Compound; Space group; Theory; Result
C7H10O4S2; Cc; r2SCAN+rVV10; "nearest-neighbour C–H distance 1.08 Å; nearest-neighbour C–O distance 1.21 Å; smallest carbon–carbon separation d_min 1.48 Å; nearest-neighbour O–S distance 1.49 Å; nearest-neighbour C–S distance 1.81 Å"
SrCaMnNbO6; I-4m2; r2SCAN+U; theoretical minimum direct band gap 1.14 eV
Fe6Zn2B; Fm-3m; r2SCAN meta-GGA; net magnetic moment μ 1.6 μ_B/atom
AgMo2O2(PO4)(P2O7); P21/c; r2SCAN+U; "n(O 2p) per atom summed over filled states 4.9; centroid of the occupied O 2p PDOS (E_VBM = 0) -4.30 eV"
C10H17NO3S; P-1; HSE06 hybrid DFT; "theoretical minimum direct band gap 5.16 eV; theoretical E_gap with SO coupling 5.16 eV"
SrAcON; P4/mmm; HSE06 hybrid DFT; "theoretical minimum direct band gap 1.13 eV; theoretical E_gap with SO coupling 0.56 eV; theoretical Eg^dir (with SOC) 0.70 eV"
FrLiPbO3; P21/m; HSE06 hybrid DFT; theoretical band gap Eg 2.5 eV
W2O3(PO4)2; P21/m; r2SCAN meta-GGA; "elastic modulus c44 38.5 GPa; elastic modulus c55 44.0 GPa; elastic modulus c66 36.9 GPa; elastic modulus c15 14.0 GPa; elastic modulus c25 16.9 GPa; elastic modulus c35 25.6 GPa"